DFT results

Within DD-PBE0 on HSE06 geometries, a complex of an O interstitial and substitutional Si on the Hf site in o-HfO₂ (space group Pca2₁, No. 29) (charge -1, spin 1/2, about C1 symmetry, nucleus: Hf with 8 O at 2.08 to 2.36 Å, 2.13 Å from the atom with the most spin) (remark: this charge is never the stable one; the electron may be partly the host's own; the isotropic part lacks core polarization) is found to have an isotropic hyperfine coupling constant of ¹⁷⁷Hf of -18.2 MHz and a dipolar ¹⁷⁷Hf hyperfine coupling constant T (A∥ = a_iso + 2T) of -0.60 MHz.